crystal & space group & theory & remark & mixing enthalpy with respect to Immm TaRh$_{2}$ and Immm TaNi$_{2}$ [meV per atom] \\
\hline
RhNi$_{3}$Ta$_{2}$ & Amm2, orthorhombic & optPBE-vdW & doubtful: the cell and its end members may not have kept one structure & -11.86 \\
Rh$_{3}$NiTa$_{2}$ & C2, monoclinic & optPBE-vdW & doubtful: the cell and its end members may not have kept one structure & 1.461 \\